First-principles data

| crystal | symmetry | system | functional | remark | result |
|---|---|---|---|---|---|
| RhPdAuIn2 (511) surface | Cmmm, orthorhombic | - | r2SCAN meta-GGA | on (511), next to Rh | dissociation barrier of adsorbed H2 (r2SCAN) 0.03 eV; r2SCAN TS energy for H2 dissociation relative to the gas-phase molecule and clean surface -0.52 eV |
| Ag2CdGeS4 | Pc, monoclinic | - | HSEsol | - | atomic volume 22.4 Å^3/atom |
| Zr2Si2Te4Se3 | P-1, triclinic | - | r²SCAN+rVV10 | - | calculated band-gap energy 0.11 eV |
| LuNi4As2 | P42/mnm, tetragonal | - | r2SCAN meta-GGA | - | net magnetization 0.00 μB per atom |
| BiSe2 | C2/m | no spin | rev-vdW-DF2 | - | formation energy -0.20 eV/atom |
| Co4(HPO2Cl)(H2PO2)3Cl4·4H2O | P1, triclinic | - | r²SCAN+U+rVV10 | - | energy of exfoliation 11.2 meV/Å² |
| Ag2Te3O8 | P21/c, monoclinic | - | r2SCAN meta-GGA | - | theoretical density 6.29 g/cc; energy relative to the most stable decomposition products 52 meV atom⁻¹; cohesive energy per atom 3.52 eV/atom |
| Al2Ge5O13 | C2/c, monoclinic | gap: G0W0, wavelength: 589, thickness: 500 | r²SCAN+rVV10 with independent particles and G0W0's gap, at long wavelengths | - | independent-particle refractive index in the long-wavelength limit 1.83; static birefringence Δn (IPA) 0.043 |
| ZnAl2GeAs4 | I-4, tetragonal | - | r²SCAN+rVV10 | - | atomic volume 22.5 Å^3/atom |
| Pd4AsS7 | P1, triclinic | - | r2SCAN meta-GGA | - | modulus of rigidity 31 GPa; modulus of elasticity 77 GPa |
| SrPd(SO3)2 | P-1 | - | r²SCAN+rVV10 | - | theoretical density 3.64 g/cc; energy relative to the most stable decomposition products 128 meV atom⁻¹; cohesive energy per atom 4.70 eV/atom |
| Tl3TaSe4 | I-43m, cubic | - | HSE06 hybrid DFT | - | calculated E_g (direct) 2.91 eV; calculated SOC-corrected band gap 2.41 eV |
| Ca3CdO4 | P2/c, monoclinic | - | r2SCAN meta-GGA | - | net magnetization 0.00 μB per atom |
| NiZn2 (001) surface | Cmm2, orthorhombic | - | RPBE | - | adsorption energy of intact H2 (RPBE) -0.11 eV |
| Pd15Se2 | Pmma | - | r2SCAN meta-GGA | - | crystal elongation from the Wulff construction 1.01; particle flatness (Wulff model) 2.47; area fraction of the dominant facet family in the Wulff shape 51 %; ⟨γ⟩_Wulff 0.88 J/m^2; formation energy ΔE_f for a 5 nm crystallite 0.059 eV/atom; degree of sphericity of the equilibrium crystal habit 0.81 |
| ZrSn2 (111) surface | Fddd, orthorhombic | - | r2SCAN meta-GGA | - | work function φ 4.17 eV |
| Ti6Mo2N9 | Immm, orthorhombic | - | r2SCAN meta-GGA | - | B_0 275 GPa |
| MoPt8 (110) surface | I4/mmm, tetragonal | - | r2SCAN meta-GGA | - | work function φ 5.47 eV |
| Ca24Mg7PtO32 | Fmmm, orthorhombic | - | PBE0 | - | atomic volume 12.8 Å^3/atom |
| CdGa2SnN4 | I-4 | (110) surface | r2SCAN meta-GGA | may be polar | surface energy per unit area 1.81 J/m^2 |
| Ti5Sb6 | P-31c | - | r2SCAN meta-GGA | - | atomic volume 23.3 Å^3/atom |
| NaCo4Al2Te2 | P4/mmm | - | r2SCAN meta-GGA | - | formation energy -0.27 eV/atom |
| Sr23LaPaTe7O48 | P-1, triclinic | - | r²SCANh | - | net magnetization 0.00 μB per atom |
| Ca3Cu3BiP2 | Cmcm, orthorhombic | non-spin-polarized | r²SCANh | - | calculated band-gap energy 0.50 eV |
| Ti4Sb2O | I4/mmm, tetragonal | - | r2SCAN meta-GGA | - | net magnetization 0.01 μB per atom |
| SrCaBN2F | R3m, rhombohedral | - | r²SCAN+U ΔSCF, scaled to measurement | in a strongly distorted host | est. first 4f-to-5d transition energy of Ce(III) in absorption 2.99 eV |
| SrSn3O4 | P-62c, hexagonal | - | HSE06 hybrid DFT | - | calculated E_g (direct) 2.35 eV |
| BeSe | P42/mnm, tetragonal | - | HSE06 hybrid DFT | - | atomic volume 17.9 Å^3/atom |
| TlAlAs2S5 | P1, triclinic | Ge dopant on an As site | the study of a defect (r²SCAN, against HSE06's band edges) | - | dopant defect formation energy with E_F at the centre of the gap 0.97 eV |
| Ag13Zn2 (-111) surface | P-1, triclinic | - | r2SCAN meta-GGA | - | surface energy per unit area 1.00 J/m^2 |
| Ba2NiIrO6 | P-6m2 | - | r²SCAN+U | - | B_0 89 GPa |
| Sc3In2Te6 | C2/m | (001) surface | r²SCAN+rVV10 | - | surface energy per unit area 0.25 J/m^2 |